Calculated properties

* In on As's site near the interface of HfO2 on In-terminated InAs(001), 8.2 Å into the InAs from interface 1, the upper cation-terminated (001) face of InAs against HfO2, at a site bonded to 4 In: r2SCAN (remark: one site in one model; the same calculation in HSE06 missed its lab check) effective Hubbard correlation energy U of the defect at charge 0 0.30 eV, effective Hubbard correlation energy U of the defect at charge -1 0.33 eV
* V_O near the GeO2/Ge(001) interface, 2.7 Å from interface 1 in a-GeO2, coordinated by 2 Ge: HSE06 (remark: one site in one model; includes a wider rearrangement of the stack; the carrier is trapped on other atoms nearby; its rebonding leaves an atom further out short of a bond; not converged with the cell's size; a charge may be bound only by the small cell; this method missed its lab check) effective Hubbard correlation energy U of the defect at charge -1 -0.85 eV
* O_i point defect near the interface of a-HfO2 on a-InGa3Zn2O8, depth 0.1 Å in a-HfO2 from interface 2, q = +2: 1 Hf and 2 O neighbours, q = -2: 2 Hf and 1 In neighbours: r2SCAN (remark: one site in one model; not converged with the cell's size; the same calculation in HSE06 missed its lab check) effective Hubbard correlation energy U of the defect at charge -1 -0.36 eV
* interstitial Cl near the interface of amorphous Al2O3 on amorphous InGa3Zn2O8, 1.3 Å into the amorphous InGa3Zn2O8 from interface 2, bonded to 1 Ga + 1 In + 1 Zn at charge +1, bonded to 1 Ga + 1 Zn at charge -1: TASK (remark: one site in one model; includes a wider rearrangement of the stack; involves a charge at which the stack's own anions bond to each other; the defect moves or rebonds away from this site; not converged with the cell's size; the same calculation in HSE06 missed its lab check) effective Hubbard correlation energy U of the defect at charge 0 -0.97 eV
* Si on Hf's site near the interface of monoclinic HfO2(001) on amorphous SiO2, m-HfO2, 0.4 Å from interface 2, 7×O coordination: r2SCAN (remark: one site in one model; includes a wider rearrangement of the stack; not converged with the cell's size; the same calculation in HSE06 missed its lab check) effective Hubbard correlation energy U of the defect at charge -1 -0.30 eV
* Hf-on-Si substitution near the interface between an orthorhombic Hf0.5Zr0.5O2(100) overlayer and amorphous SiO2, 2.1 Å from interface 2 in a-SiO2, coordinated by 4 O: r2SCAN (remark: one site in one model; includes a wider rearrangement of the stack; involves a charge at which the stack's own anions bond to each other; not converged with the cell's size; its depth differs with its charge; the same calculation in HSE06 missed its lab check) effective Hubbard correlation energy U of the defect at charge +2 0.55 eV, effective Hubbard correlation energy U of the defect at charge +1 -0.04 eV
* H_i point defect near the interface of a-Al2O3 on a-SiO2, amorphous SiO2 layer, 4.7 Å away from interface 1, bonded to 1 oxygen when the charge is +1 and to 1 silicon when it is -1: HISS (remark: one site in one model; includes a wider rearrangement of the stack; the H stays a proton, with its electrons on the stack's own atoms; not converged with the cell's size; the same calculation in HSE06 missed its lab check) effective Hubbard correlation energy U of the defect at charge 0 -1.27 eV
* vacant Si site near the interface of SiO2 on 4H-SiC(11-20), 2.3 Å past interface 1 into 4H-SiC, position bonded to 4 carbon atoms: HISS (remark: one site in one model; the defect moves or rebonds away from this site; its rebonding leaves an atom further out short of a bond; a broken-symmetry spin state; the same calculation in HSE06 missed its lab check) effective Hubbard correlation energy U of the defect at charge +1 0.91 eV, effective Hubbard correlation energy U of the defect at charge 0 0.72 eV
* near-interface In vacancy in Al2O3/In0.5Ga0.5As(110), interface 2 (lower In0.5Ga0.5As (110) vs Al2O3), 7.0 Å into In0.5Ga0.5As, site with 4 As bonds: HISS (remark: one site in one model; the same calculation in HSE06 missed its lab check) effective Hubbard correlation energy U of the defect at charge -1 0.20 eV, effective Hubbard correlation energy U of the defect at charge -2 0.09 eV
* O_i point defect near the interface of a-HfO2 on a-In3GaZn2O8, defect bonded to 2 In and 2 Zn at q = +2 and to 3 In and 1 Zn at q = -2, located in amorphous In3GaZn2O8 4.3 Å from interface 2: HSE06 (remark: one site in one model; includes a wider rearrangement of the stack; the defect moves or rebonds away from this site; not converged with the cell's size; this method missed its lab check) effective Hubbard correlation energy U of the defect at charge 0 0.45 eV
* N on Si's site near the interface of SiO2 on Si(001), 1.4 Å into the Si from interface 2, at a site bonded to 4 Si: r2SCAN (remark: one site in one model; the same calculation in HSE06 missed its lab check) effective Hubbard correlation energy U of the defect at charge 0 0.77 eV
* a Ga vacancy near the interface of pseudomorphic Al0.5Ga0.5N on GaN(0001), 1.0 Å into the GaN from interface 1, the Ga face, (0001), of GaN against Al0.5Ga0.5N, at a site bonded to 4 N: HSE06 (remark: one site in one model; the defect moves or rebonds away from this site; a broken-symmetry spin state; this method missed its lab check) effective Hubbard correlation energy U of the defect at charge +1 -0.19 eV
* interface-adjacent H interstitial at the coherent In0.5Ga0.5As/InP(001) heterointerface, 3.1 Å into In0.5Ga0.5As off interface 1, relaxed to 1 As bond(s) at charge +1 and to 1 Ga bond(s) at charge -1: TASK (remark: one site in one model; the same calculation in HSE06 missed its lab check) effective Hubbard correlation energy U of the defect at charge 0 -0.81 eV
* O_i point defect near the interface of a-ZrO2 on a-Al2O3, at a depth of 2.6 Å in amorphous Al2O3 from interface 2, bonded to 2 Al + 1 O for q = +2 and to 3 Al for q = -2: TASK (remark: one site in one model; the defect moves or rebonds away from this site; its depth differs with its charge; the same calculation in HSE06 missed its lab check) effective Hubbard correlation energy U of the defect at charge 0 1.01 eV
* near-interface V_N, Si3N4 on the polar faces of Al0.25Ga0.75N, IF 1, metal-face (0001) Al0.25Ga0.75N against Si3N4, depth 1.4 Å in Al0.25Ga0.75N, NN: 4 Ga: HISS (remark: one site in one model; the same calculation in HSE06 missed its lab check) effective Hubbard correlation energy U of the defect at charge +2 -0.18 eV, effective Hubbard correlation energy U of the defect at charge +1 2.82 eV, effective Hubbard correlation energy U of the defect at charge 0 0.21 eV
* an N vacancy near the interface of Si3N4 on the polar faces of GaN, 2.2 Å into the amorphous Si3N4 from interface 2, the N face, (000-1), of GaN against Si3N4, at a site bonded to 3 Si: HISS (remark: one site in one model; its rebonding leaves an atom further out short of a bond; not converged with the cell's size; the same calculation in HSE06 missed its lab check) effective Hubbard correlation energy U of the defect at charge +1 2.34 eV
* Ga vacancy near the interface between Al2SiO5 and GaN(0001), 3.5 Å into GaN from interface 1, Ga-polarity (0001) face of GaN touching Al2SiO5, 4 bonds to N: r2SCAN (remark: one site in one model; the defect moves or rebonds away from this site; includes a wider rearrangement of the stack; not converged with the cell's size; an unsure charge correction; the same calculation in HSE06 missed its lab check) effective Hubbard correlation energy U of the defect at charge +3 0.72 eV
* interstitial O near the interface of amorphous SiO2 on monolayer MoS2, 7.8 Å into the amorphous SiO2 from interface 2, bonded to 1 O + 1 Si at charge 0, bonded to 2 Si at charge -2: HSE06+D3(BJ) (remark: one site in one model; this method missed its lab check) effective Hubbard correlation energy U of the defect at charge -1 -0.42 eV
* N_O near the a-SiO2/a-InGaZnO4 interface, 1.3 Å from interface 1 in a-InGaZnO4, coordinated by 1 Ga and 2 In: HSE06 (remark: one site in one model; includes a wider rearrangement of the stack; not converged with the cell's size; this method missed its lab check) effective Hubbard correlation energy U of the defect at charge +2 0.12 eV, effective Hubbard correlation energy U of the defect at charge +1 -0.68 eV
* a Si vacancy near the interface of Si2N2O on Si(001), 9.0 Å into the Si from interface 2, at a site bonded to 4 Si: r2SCAN (remark: one site in one model; the defect moves or rebonds away from this site; a broken-symmetry spin state; the same calculation in HSE06 missed its lab check) effective Hubbard correlation energy U of the defect at charge -1 0.29 eV
* N_i point defect near the interface of a-HfO2 on a-InGaZn4O7, 0.6 Å into the amorphous HfO2 from interface 2, bonded to 3 O at charge +5, bonded to 1 Hf + 1 In + 1 O + 1 Zn at charge -1: r2SCAN (remark: one site in one model; includes a wider rearrangement of the stack; its depth differs with its charge; the same calculation in HSE06 missed its lab check) effective Hubbard correlation energy U of the defect at charge +1 0.13 eV
* near-interface V_N, SiO2 on the polar faces of Al0.25Ga0.75N, Al0.25Ga0.75N (000-1) N-face against SiO2, interface 2, 5.9 Å into Al0.25Ga0.75N, site bonded to 2 Al + 2 Ga: TASK (remark: one site in one model; the same calculation in HSE06 missed its lab check) effective Hubbard correlation energy U of the defect at charge 0 0.28 eV
* interstitial B near the interface of SiO2 on Si3N4, 1.1 Å into the amorphous Si3N4 from interface 2, bonded to 1 N + 2 O at charge +3, bonded to 1 N + 1 O + 1 Si at charge -1: TASK (remark: one site in one model; includes a wider rearrangement of the stack; its rebonding leaves an atom further out short of a bond; the defect moves or rebonds away from this site; the same calculation in HSE06 missed its lab check) effective Hubbard correlation energy U of the defect at charge +2 -1.45 eV, effective Hubbard correlation energy U of the defect at charge +1 2.55 eV
* a Ge vacancy near the interface of SiO2 on Si0.5Ge0.5(001) strained to Si, 2.1 Å into the Si0.5Ge0.5 from interface 1, at a site bonded to 2 Ge + 2 Si: HISS (remark: one site in one model; the defect moves or rebonds away from this site; includes a wider rearrangement of the stack; the carrier is trapped on other atoms nearby; its rebonding leaves an atom further out short of a bond; the same calculation in HSE06 missed its lab check) effective Hubbard correlation energy U of the defect at charge -1 0.18 eV